Computed values

Calculations on Sc2NbVO8 (space group Amm2) with TPSS (remark: doubtful: it includes the strain energy of another functional's geometry) yield an enthalpy of mixing ΔH_mix from the Cmcm end members ScVO4 and ScNbO4 of 6.693 meV/atom.